We ran SOGGA on Nb6WPt (I4/mmm, no. 139) (remark: doubtful: it includes the strain energy of another functional's geometry) and found that its formation energy is -0.15 eV per atom.
We ran MS-PBEl on ZrFe4Si2 (P42/mnm) (remark: doubtful: it includes the strain energy of another functional's geometry) and found that its formation energy is -0.41 eV per atom.